Simulation summary

Formula  Space group  System  Functional  Result  experimental value
Co2Lu2Mg3Y2  P2/m  -  HISS  density of states within about 0.4 eV of the Fermi level 0.543 states/eV per atom  -
LaMnNP  P4/nmm  ferromagnetic (001) sheets with alternating magnetization  TM  density of states within about 0.4 eV of the Fermi level 0.347 states/eV per atom; largest spin moment on one atom 1.605 μB  -
anticotunnite dimagnesium silicide  -  uniaxial strain ∥ [001]: +0.8%  BEEF-vdW  density of states within about 0.4 eV of the Fermi level 0.220 states/eV per atom; energy relative to the unstrained cell 0.498 meV/atom; uniaxial stress, positive in tension 0.864 GPa  -
Se6Sn5  C2/m  -  PBEsol  density of states within about 0.4 eV of the Fermi level 0.411 states/eV per atom  -
CoMn5Sn6  Immm  -  HSE12s  density of states within about 0.4 eV of the Fermi level 0.404 states/eV per atom; spin polarisation near the Fermi level -11.69 %; largest spin moment on one atom 4.433 μB  -
AgAl5BaNi  C2/m  uniaxial [010] strain of +1.5%, laterally clamped  PBEsol  density of states within about 0.4 eV of the Fermi level 0.326 states/eV per atom; energy relative to the unstrained cell 1.614 meV/atom; uniaxial stress, positive in tension 1.837 GPa  -
Co2In4LiTi4  P2/m  -  r2SCAN  density of states within about 0.4 eV of the Fermi level 0.639 states/eV per atom  -
normal spinel ferrous orthotitanate  -  -  PBEsol  density of states within about 0.4 eV of the Fermi level 0.486 states/eV per atom; spin polarisation near the Fermi level -99.50 %; largest spin moment on one atom 3.532 μB  Fe2TiO4 (phase not stated): ordered moment = 4.2 μB (for Fe, 4.2 K)
RhSn2  Cmce  -  SCAN  density of states within about 0.4 eV of the Fermi level 0.341 states/eV per atom  -
BCCoSc  Pmc21  -  LDA  density of states within about 0.4 eV of the Fermi level 0.616 states/eV per atom  -
C12H8N2Te4  P-1  (001) biaxial strain, ε = +1%  rVV10  density of states within about 0.4 eV of the Fermi level 0.106 states/eV per atom; energy relative to the unstrained cell 0.218 meV/atom; mean in-plane stress, positive in tension 0.251 GPa  -
Se7Sr3V2  I4/mmm  under an applied pressure of 4.5 GPa  BEEF-vdW  density of states within about 0.4 eV of the Fermi level 0.599 states/eV per atom; spin polarisation near the Fermi level 68.67 %; largest spin moment on one atom 1.190 μB  -